DFT results

Ba8Sr2Ca [C2/m] was studied in DFT (r2SCAN), where its modulus of the calcium nuclear quadrupole coupling e²Qq/h equals 0.297 MHz and its max. NQR freq. (Ca) equals 0.061 MHz.
monoclinic Fe3OF5 [C2/m, no. 12] was studied in r²SCAN+U, where its V/N equals 12 Å^3/atom.